tetragonal K₂HgO₂(001) deposited on monoclinic SrAl₄O₇(110) was studied in r2SCAN+rVV10 with HSE06 band edges, where its valence band offset (K₂HgO₂ relative to SrAl₄O₇) equals 0.68 eV and its conduction band offset (K₂HgO₂ relative to SrAl₄O₇) equals -1.62 eV.

Within r2SCAN+rVV10 with HSE06 band edges, the cubic Sr₃SnO(111)/trigonal BiPO₄(0001) interface (remark: this method failed a lab check: a barrier's change between two metals on one substrate) is found to have a p-type SBH of 3.56 eV.

Within dielectric-dependent PBE0, amorphous Ba0.6Ti0.4O1.2N0.13 on GaN (remark: a learned potential made the glass) is found to have a calculated gate dielectric bandgap of 4.885 eV.

a W₀.₇₅Mo₀.₂₅Te₂/MoTeS van der Waals heterostructure was studied in r2SCAN+rVV10 with HSE06 band edges (remark: unreliable, as it has next to no gap), where its conduction band offset (W0.75Mo0.25Te2 relative to MoTeS) equals 0.986 eV.

Fd-3m PrPt2(110) on Pnma LaAsTe(001) was studied in r2SCAN+rVV10, where its shortest film–substrate distance equals 2.44 Å and its interfacial dipole equals 0.24 eV.

Within r2SCAN+rVV10, hexagonal CdS(0001)A on a trigonal Ge₂As₂Te₅(0001) substrate is found to have a work of separation W_sep of 0.40 J/m2, a shortest film–substrate distance of 3.16 Å and an interfacial dipole of 0.50 eV.

cubic Ge(110) deposited on tetragonal InGaP₂(100) [zincblende (110)], lattice match 3 was studied in r2SCAN+rVV10 (remark: this method missed its lab check), where its valence band offset (Ge relative to InGaP₂) equals 0.84 eV and its conduction band offset (Ge relative to InGaP₂) equals -0.17 eV.

cubic CdSe(110) deposited on B3 AlSb(110) was studied in hybrid DFT (HSE06), where its valence band offset (CdSe relative to AlSb) equals -1.24 eV.

Within HSE06 + spin-orbit coupling, the GaSb/In₀.₀₆₂₅Ga₀.₉₃₇₅As₀.₂₅Sb₀.₇₅ heterojunction on GaSb(110) is found to have a conduction band offset (In₀.₀₆₂₅Ga₀.₉₃₇₅As₀.₂₅Sb₀.₇₅ relative to GaSb) of -0.404 eV, a valence band offset (GaSb relative to In₀.₀₆₂₅Ga₀.₉₃₇₅As₀.₂₅Sb₀.₇₅) of 0.066 eV, a calculated E_g(GaSb) of 0.593 eV and a calculated E_g(In₀.₀₆₂₅Ga₀.₉₃₇₅As₀.₂₅Sb₀.₇₅) of 0.255 eV.

Within r2SCAN+rVV10, orthorhombic PbO(100) on a tetragonal MgF₂(101) substrate is found to have a work of separation W_sep of 0.28 J/m2, a shortest film–substrate distance of 3.20 Å and an interfacial dipole of -0.51 eV.

Within r2SCAN+rVV10 with HSE06 band edges, NiAl(110) on CaO(110) (rock salt structure) is found to have an n-type SBH of 1.82 eV.

Within r2SCAN+rVV10, trigonal Ca(OH)₂(0001) on a cubic Fe(111) substrate (remark: this method missed its lab check) is found to have a bulk static dielectric constant of the film material along the film normal of 4.34 and a clamped-ion bulk permittivity of the film material in the film thickness direction of 2.49.

Within r2SCAN+rVV10, monolayer MoSe2 on TaS2 is found to have a W_ad (unrelaxed) of 0.367 J/m2, a sheet-to-surface distance of 3.164 Å, a contact work function of 6.133 eV and a vacuum level with the sheet relative to that without it of -0.546 eV.

the a-Al₂O₃–crystalline WZrN₂ interface, with 7 interfacial O atoms per nm² was studied in r2SCAN with HSE06 band edges (remark: a learned potential made the glass; doubtful), where its p-type SBH equals 3.166 eV.

Within DFT (r2SCAN), a-Si₀.₅Ti₀.₅O₁.₂₂N₀.₅₂ in contact with GaN (remark: a learned potential made the glass) is found to have an insulator mass density ρ of 2.801 g/cc and a high-frequency dielectric constant of the insulator of 3.777.

CaF2-type NiSi₂(111) on a cubic Xe(111) substrate was studied in r2SCAN+rVV10, where its shortest film–substrate distance equals 3.82 Å and its interfacial dipole equals 0.22 eV.

cation-ordered rock-salt Li₃NbO₄(100) on a tetragonal NaMgAs(001) substrate was studied in r2SCAN+rVV10, where its work of separation W_sep equals 0.41 J/m2, its shortest film–substrate distance equals 2.33 Å and its interfacial dipole equals -0.14 eV.

Within r2SCAN+rVV10, tetragonal MgSiAs₂(110) on a tetragonal CdGeAs₂(110) substrate is found to have an ideal work of separation of 0.98 J/m2, a shortest cross-interface distance d_min of 2.34 Å and an interfacial dipole of -0.12 eV.

Within r2SCAN+rVV10, P63/mmc Zr(10-10) on Imma Zn2SnO4(101) [spinel (111)] (remark: this method failed a lab check: work of separation) is found to have a work of separation W_sep of 3.21 J/m2.

P-3m1 Ho2O2Se(0001) on Fm-3m CaF2(111) was studied in r2SCAN+rVV10, where its work of separation W_sep equals 1.77 J/m2, its shortest film–substrate distance equals 2.25 Å and its interfacial dipole equals 0.17 eV.

Within r2SCAN+rVV10, orthorhombic Si₂CN₄(100) on a fcc Ni(110) substrate (remark: an idealized interface; this method failed its lab check) is found to have an inverse interface capacitance 1/C_i (ions relaxed) of -1.3 m²/F and an interface contribution to EOT (relaxed ions) of -0.5 Å.

Within r2SCAN+rVV10 with HSE06 band edges, cubic InSb(110) deposited on PbFCl-type NdSF(001) (remark: 4f levels left out) is found to have a valence band offset (InSb relative to NdSF) of 1.87 eV and a conduction band offset (InSb relative to NdSF) of -0.09 eV.

Within DFT (r2SCAN), ZrCr₂/3C-SiC(110) is found to have a γ_int of 1.49 J/m2.

Within a dielectric-dependent hybrid + spin-orbit coupling, the PbGe0.75Ti0.25O3/Ag0.5K0.5SbO3 heterojunction on PbGe0.75Ti0.25O3(001) (remark: this method failed a lab check: barrier for electrons) is found to have a conduction band offset (Ag0.5K0.5SbO3 relative to PbGe0.75Ti0.25O3) of -1.991 eV.

Within r2SCAN+rVV10, tetragonal YSi₂(001) on a tetragonal Mo₂B(001) substrate is found to have a work of separation W_sep of 5.21 J/m2, a shortest film–substrate distance of 2.53 Å and a work function difference (YSi₂ minus Mo₂B) of -0.44 eV.

Within r2SCAN+rVV10, Tl(0001)/Ta-ended TaB₂(0001) is found to have a work of separation W_sep of 2.26 J/m2, a work of adhesion W_ad (at most 2γ_metal) of 0.94 J/m2, a contact angle (CA) of 0 deg and a separation between the metal and substrate slabs of 2.53 Å.

In on CdS(10-10) was studied in DFT (r2SCAN), where its γ_int equals -0.11 J/m2.

Within r2SCAN+rVV10, hexagonal V₂AlC(0001) on a TiO₂(101) (I4₁/amd) substrate is found to have a shortest film–substrate distance of 1.84 Å and an interfacial dipole of -0.21 eV.

Within r2SCAN+rVV10 with HSE06 band edges, the B1 TbTe(100)/tetragonal SnO₂(100) interface (remark: this method failed a lab check: a barrier's change between two metals on one substrate; 4f levels left out) is found to have an n-type SBH of -0.33 eV and a p-type SBH of 3.19 eV.

cubic SiGe(110) deposited on monoclinic Cu₂GeSe₃(010) was studied in r2SCAN+rVV10 with HSE06 band edges, where its valence band offset (SiGe relative to Cu₂GeSe₃) equals 0.08 eV and its conduction band offset (SiGe relative to Cu₂GeSe₃) equals 0.61 eV.

V(110)/K-ended KMgF₃(001) was studied in r2SCAN+rVV10 with HSE06 band edges, where its n-type SBH equals 3.10 eV.

Within r2SCAN+rVV10, t-ZrO₂(001) on an orthorhombic Ca₃VN₃(100) substrate is found to have a work of separation W_sep of 1.53 J/m2, a shortest film–substrate distance of 2.05 Å and an interfacial dipole of 1.80 eV.